Within PBEsol, YScC3N6 in Cm, no. 8 (remark: doubtful) is found to have an orientationally averaged effective hole mass (harmonic average) of 1.288 mₑ.